Simulation summary

Crystal, Symmetry, Theory, E_form [eV per atom]
BaLuCuS3 (barium lutetium copper sulfide), Cmcm, PET-OMAD-S (machine-learned potential), -1.7
Ba2AuO2Br, R-3m, SCAN, -2.3